Computed values

G0W0 from r2SCAN (with r2SCAN's spin-orbit coupling added) gives Cd4TeSe3 in Pmm2, orthorhombic a calculated excess of the least direct gap over the band gap by G0W0 with spin-orbit coupling of 0.00 eV.
G0W0 from r2SCAN (with r2SCAN's spin-orbit coupling added) gives double perovskite Ba2ScTaO6 a calculated excess of the least direct gap over the band gap by G0W0 with spin-orbit coupling of 0.00 eV.